DFT results

* bare Cu(111), inhibitor layer of butyltrihydroxysilane (bound by Si(nBu)(OH)3 → SiC4H11O3* + ½ H2), 1.48 nm² cell, 0.7 molecules per nm²: r2SCAN+rVV10 mean interatomic distance of the O-Cu bonds to the surface 2.09 Å, mean Q_Bader of a molecule's largest adsorbed fragment -0.65 e, shift in the slab cell's dipole moment on inhibitor coverage, relative to the uninhibited surface (positive end towards vacuum counted as positive) 0.46 e Å